Calculated properties

Task: estimate the DFT (PBEsol) result for AgCuMgSnTe₄ in I4̄ (under uniaxial strain of +2% in the [001] direction) (remark: without LO-TO splitting).
Answer: top zone-centre optical mode 256 1/cm